Relaxed structures from a DFT study of these cases:
- bis(ethylcyclopentadienyl)manganese adsorbed on methylated amorphous SiO2 (a model of SiOCH), with 2.8 Si-CH3 and 1.4 OH per nm²
- the reaction O-H* + Mn(EtCp)2 → O-Mn(EtCp)* + EtCpH (Mn(EtCp)2 = bis(ethylcyclopentadienyl)manganese) on methylated amorphous SiO2 (a model of SiOCH), with 2.8 Si-CH3 and 1.4 OH per nm²

They can include metastable forms and reference structures, such as a clean host or a free molecule. Learned potentials proposed many of the starting structures, and made any amorphous part.

A slab (C11H28MnO56Si29, net moment 5 μB), relaxed in r2SCAN+rVV10 with the first 34 atoms held:
125
Lattice="12.0481 0 0 -0.1842 12.0409 0 0 0 35" pbc="T T F"
H 6.495 8.504 6
H 1.397 2.37 6.221
H 5.891 4.253 6.189
H 11.44 11.547 6.236
O 0.269 11.59 6.618
O 0.771 2.226 6.933
O 8.161 3.645 7.092
H 10.634 4.226 7.212
Si 6.606 3.958 7.436
Si 6.571 8.685 7.449
Si 0.771 0.764 7.654
O 7.192 10.182 7.744
H 2.94 4.14 7.884
Si 9.444 3.98 8.027
O 5.941 2.668 8.148
O 7.549 7.546 8.092
O 5.076 8.57 8.086
O 2.237 0.405 8.21
O 6.488 5.182 8.481
O 9.145 0.083 8.704
O 11.695 0.874 8.784
O 9.067 5.368 8.81
O 3.884 10.753 8.875
O 9.703 2.679 8.951
Si 7.654 6.183 8.968
Si 7.948 10.878 9
Si 3.326 0.06 9.346
Si 10.2 1.178 9.301
Si 4.285 9.267 9.312
O 8.806 9.659 9.647
O 2.968 8.441 9.835
O 6.863 11.426 10.101
O 5.329 9.28 10.562
O 2.308 11.819 10.685
Si 3.017 4.296 9.33
O 3.015 5.892 9.467
O 4.474 1.163 9.662
Si 5.369 2.514 9.671
O 4.385 3.745 9.99
O 1.804 3.596 10.148
O 7.307 6.462 10.518
Si 2.85 7.022 10.577
O 6.538 2.628 10.81
O 10.325 1.087 10.904
Si 9.204 9.481 11.21
O 1.405 6.791 11.283
O 11.727 3.261 11.535
O 10.686 10.021 11.467
O 4.133 7.032 11.583
Si 1.297 3.313 11.663
O 9.02 7.968 11.719
Si 7.095 11.467 11.714
Si 10.471 2.331 11.933
O 9.043 3.155 11.873
Si 4.968 8.401 11.918
Si 7.581 2.412 12.038
Si 7.675 7.093 11.952
Si 2.004 0.294 12.132
O 7.932 0.846 12.061
O 8.177 10.349 12.095
O 1.966 1.928 12.212
O 0.316 11.827 12.331
O 6.407 7.964 12.517
O 1.69 4.573 12.639
Si 1.16 6.118 12.745
O 5.866 11.264 12.745
Si 11.423 10.608 12.778
O 3.975 9.247 12.87
O 8.007 5.972 13.042
O 0.259 9.356 13.297
O 2.736 11.618 13.261
O 10.774 1.824 13.419
O 11.702 6.121 13.356
O 7.072 2.759 13.539
O 1.934 7.174 13.729
H 9.215 3.886 13.758
O 10.381 11.239 13.86
Si 3.355 10.283 13.956
Si 1.135 8.476 14.337
Si 5.967 11.247 14.41
Si 10.349 0.708 14.52
O 9.172 4.287 14.636
Si 8.507 5.779 14.581
H 7.092 9.119 14.654
O 8.786 1.02 14.825
H 8.281 10.411 14.763
O 6.235 0.724 14.936
Si 7.39 1.862 14.906
Si 11.312 6.465 14.936
O 2.258 9.503 14.881
O 9.723 6.811 14.967
C 7.272 10.121 15.046
O 4.531 10.714 14.95
H 6.235 5.495 15.444
O 0.076 7.838 15.385
C 7.111 6.073 15.738
H 6.84 7.13 15.711
O 11.242 0.814 15.828
H 11.442 4.149 15.767
H 0.887 5.055 16.076
C 11.844 5.116 16.066
H 7.203 10.08 16.136
C 7.235 2.777 16.49
H 6.334 3.39 16.511
H 8.099 3.399 16.707
H 7.369 5.822 16.767
H 10.063 8.826 16.916
Mn 11.479 11.495 17.026
H 11.519 5.327 17.088
H 7.138 2.026 17.277
C 10.444 9.506 17.664
H 0.542 8.916 17.816
C 11.786 9.569 18.121
H 8.665 10.743 18.168
C 9.71 10.519 18.329
H 10.035 1.786 18.534
H 8.585 0.954 19.086
C 11.867 10.631 19.075
C 10.578 11.217 19.209
C 9.534 1.379 19.416
H 0.699 10.916 19.635
C 10.398 0.323 20.102
H 9.309 2.205 20.093
H 11.316 0.781 20.481
H 9.682 11.981 20.981

A slab (C11H28MnO56Si29, net moment 5 μB), relaxed in r2SCAN+rVV10 with the first 34 atoms held:
125
Lattice="12.0481 0 0 -0.1842 12.0409 0 0 0 35" pbc="T T F"
H 6.495 8.504 6
H 1.397 2.37 6.221
H 5.891 4.253 6.189
H 11.44 11.547 6.236
O 0.269 11.59 6.618
O 0.771 2.226 6.933
O 8.161 3.645 7.092
H 10.634 4.226 7.212
Si 6.606 3.958 7.436
Si 6.571 8.685 7.449
Si 0.771 0.764 7.654
O 7.192 10.182 7.744
H 2.94 4.14 7.884
Si 9.444 3.98 8.027
O 5.941 2.668 8.148
O 7.549 7.546 8.092
O 5.076 8.57 8.086
O 2.237 0.405 8.21
O 6.488 5.182 8.481
O 9.145 0.083 8.704
O 11.695 0.874 8.784
O 9.067 5.368 8.81
O 3.884 10.753 8.875
O 9.703 2.679 8.951
Si 7.654 6.183 8.968
Si 7.948 10.878 9
Si 3.326 0.06 9.346
Si 10.2 1.178 9.301
Si 4.285 9.267 9.312
O 8.806 9.659 9.647
O 2.968 8.441 9.835
O 6.863 11.426 10.101
O 5.329 9.28 10.562
O 2.308 11.819 10.685
Si 3.018 4.299 9.332
O 3.011 5.893 9.471
O 4.471 1.165 9.663
Si 5.369 2.514 9.672
O 4.387 3.747 9.989
O 1.808 3.6 10.158
O 7.302 6.466 10.515
Si 2.849 7.024 10.582
O 6.531 2.622 10.82
O 10.322 1.084 10.902
Si 9.205 9.478 11.211
O 1.407 6.795 11.293
O 11.724 3.259 11.53
O 10.685 10.023 11.471
O 4.133 7.034 11.586
Si 1.292 3.319 11.669
O 9.019 7.964 11.719
Si 7.097 11.463 11.714
Si 10.463 2.331 11.927
O 9.038 3.155 11.86
Si 4.968 8.403 11.918
Si 7.581 2.409 12.044
Si 7.672 7.091 11.951
Si 2.001 0.298 12.128
O 7.931 0.842 12.07
O 8.178 10.346 12.094
O 1.965 1.934 12.225
O 0.312 11.84 12.331
O 6.407 7.966 12.518
O 1.672 4.578 12.654
O 5.865 11.25 12.739
Si 1.149 6.129 12.757
Si 11.422 10.616 12.781
O 3.968 9.251 12.864
O 7.993 5.958 13.031
O 0.279 9.372 13.281
O 2.731 11.627 13.267
O 10.759 1.827 13.413
O 11.687 6.14 13.356
O 7.092 2.754 13.552
O 1.921 7.178 13.749
H 9.226 3.88 13.771
O 10.385 11.248 13.862
Si 3.354 10.283 13.953
Si 1.125 8.492 14.345
Si 5.98 11.231 14.403
Si 10.367 0.709 14.533
O 9.172 4.291 14.644
Si 8.489 5.775 14.573
H 7.087 9.097 14.689
H 8.287 10.384 14.731
O 6.254 0.711 14.917
O 8.81 1.018 14.868
Si 7.408 1.853 14.921
Si 11.279 6.503 14.93
O 9.689 6.827 14.946
O 2.26 9.511 14.885
O 4.534 10.717 14.943
C 7.282 10.11 15.044
H 6.226 5.436 15.434
O 0.043 7.873 15.377
H 3.888 1.371 15.47
H 11.452 4.18 15.726
C 7.083 6.046 15.723
H 6.779 7.094 15.681
O 11.3 0.858 15.803
H 0.851 5.136 16.122
C 11.809 5.153 16.064
H 7.242 10.109 16.136
Mn 1.063 0.98 16.218
C 3.264 1.419 16.351
H 2.659 3.568 16.444
C 7.215 2.757 16.505
H 6.281 3.321 16.533
H 8.046 3.421 16.721
H 7.342 5.816 16.757
C 2.626 2.578 16.877
H 11.428 5.327 17.074
H 3.166 11.369 17.125
C 2.987 0.339 17.235
H 7.158 1.999 17.29
C 1.956 2.226 18.078
H 11.252 2.73 18.063
C 2.175 0.838 18.289
H 1.23 4.157 18.56
C 1.149 3.139 18.948
C 11.723 2.741 19.049
H 1.793 0.259 19.117
H 11.617 1.741 19.473
H 11.17 3.435 19.686
H 1.586 3.157 19.952

A slab (C18H38MnO56Si29, net moment 1 μB), relaxed in r2SCAN+rVV10 with the first 34 atoms held:
142
Lattice="12.0481 0 0 -0.1842 12.0409 0 0 0 35" pbc="T T F"
H 6.495 8.504 6
H 1.397 2.37 6.221
H 5.891 4.253 6.189
H 11.44 11.547 6.236
O 0.269 11.59 6.618
O 0.771 2.226 6.933
O 8.161 3.645 7.092
H 10.634 4.226 7.212
Si 6.606 3.958 7.436
Si 6.571 8.685 7.449
Si 0.771 0.764 7.654
O 7.192 10.182 7.744
H 2.94 4.14 7.884
Si 9.444 3.98 8.027
O 5.941 2.668 8.148
O 7.549 7.546 8.092
O 5.076 8.57 8.086
O 2.237 0.405 8.21
O 6.488 5.182 8.481
O 9.145 0.083 8.704
O 11.695 0.874 8.784
O 9.067 5.368 8.81
O 3.884 10.753 8.875
O 9.703 2.679 8.951
Si 7.654 6.183 8.968
Si 7.948 10.878 9
Si 3.326 0.06 9.346
Si 10.2 1.178 9.301
Si 4.285 9.267 9.312
O 8.806 9.659 9.647
O 2.968 8.441 9.835
O 6.863 11.426 10.101
O 5.329 9.28 10.562
O 2.308 11.819 10.685
Si 3.017 4.299 9.329
O 3.012 5.893 9.47
O 4.472 1.164 9.661
Si 5.366 2.514 9.671
O 4.385 3.748 9.989
O 1.804 3.594 10.144
O 7.306 6.461 10.517
Si 2.848 7.024 10.581
O 6.527 2.622 10.819
O 10.325 1.09 10.901
Si 9.197 9.482 11.215
O 1.404 6.792 11.287
O 11.723 3.273 11.522
O 10.672 10.032 11.493
O 4.132 7.034 11.587
Si 1.294 3.315 11.658
O 9.018 7.967 11.719
Si 7.092 11.472 11.715
O 9.032 3.168 11.844
Si 10.459 2.35 11.907
Si 4.97 8.401 11.918
Si 7.58 2.413 12.038
Si 7.675 7.089 11.952
Si 1.998 0.293 12.131
O 7.942 0.848 12.062
O 8.166 10.348 12.099
O 1.955 1.927 12.209
O 0.309 11.829 12.334
O 6.409 7.961 12.517
O 1.687 4.572 12.636
Si 1.158 6.117 12.75
O 5.859 11.282 12.742
Si 11.426 10.609 12.798
O 3.985 9.254 12.87
O 8.006 5.962 13.036
O 0.26 9.354 13.306
O 2.727 11.616 13.262
O 10.74 1.843 13.396
O 11.701 6.119 13.362
O 7.097 2.756 13.549
O 1.932 7.168 13.735
H 9.227 3.883 13.76
O 10.403 11.251 13.901
Si 3.354 10.283 13.956
Si 1.137 8.471 14.346
Si 5.958 11.258 14.408
Si 10.345 0.728 14.494
O 9.174 4.282 14.638
Si 8.505 5.774 14.577
H 7.056 9.118 14.689
H 8.267 10.393 14.763
O 6.237 0.734 14.937
O 8.794 1.002 14.862
Si 7.398 1.863 14.922
Si 11.306 6.468 14.943
O 2.27 9.489 14.875
O 4.522 10.733 14.949
O 9.717 6.808 14.954
C 7.253 10.128 15.052
H 6.227 5.48 15.416
O 0.075 7.839 15.393
O 11.33 1.019 15.729
C 7.1 6.056 15.726
H 6.827 7.114 15.71
H 11.444 4.148 15.768
H 0.882 5.064 16.087
C 11.838 5.117 16.072
H 7.178 10.122 16.143
H 1.005 11.293 16.268
H 3.566 1.188 16.374
H 11.392 0.446 16.514
C 7.25 2.767 16.51
H 6.328 3.349 16.555
H 8.096 3.418 16.711
H 1.22 1.977 16.843
H 3.528 2.899 16.814
H 7.345 5.794 16.756
H 11.508 5.321 17.094
C 3.348 1.887 17.183
H 9.262 11.09 17.16
H 7.196 2.008 17.296
H 10.466 8.587 17.289
H 8.711 8.692 17.263
C 1.121 11.27 17.342
C 1.9 1.737 17.663
H 0.783 9.119 17.832
H 9.485 7.263 17.929
C 9.563 8.349 17.852
H 10.033 1.538 17.986
H 4.053 1.687 17.992
C 1.636 0.347 18.149
C 1.01 10.12 18.171
C 9.586 11.368 18.154
H 1.699 2.449 18.469
C 10.089 0.644 18.591
Mn 11.635 11.495 18.832
C 9.589 8.987 19.234
C 9.788 10.472 19.232
C 1.264 10.53 19.516
C 1.526 11.937 19.495
H 10.377 8.531 19.842
H 8.649 8.769 19.756
C 10.498 0.571 19.954
H 1.936 0.517 20.349
C 10.248 11.238 20.345
H 1.272 9.896 20.39
H 10.781 1.402 20.584
H 10.491 10.838 21.319
